Simulation summary

[transition-state theory on r²SCAN+rVV10 (no better than guessing on published processes)] bare Cu(111) versus amorphous SiO2 with 4.1 OH per nm², initial uptake of HfCl4 after the inhibitor pivalic acid (100 Pa; a layer with a one-molecule gap in each cell wherever it stays), precursor at 10 Pa (remark: this method missed its lab check on sticking probabilities; first steps on ideal surfaces, not a film's selectivity; one patch of a glass that a learned potential made; the slab has a lower form; this approach missed its lab check on selectivity; uptake on Cu(111) is rough; uptake on SiO2 may be too low): log10 of the Cu(111)/SiO2 uptake rate ratio at 150 °C = 0.0, log10 of the Cu(111)/SiO2 uptake rate ratio at 250 °C = 0.0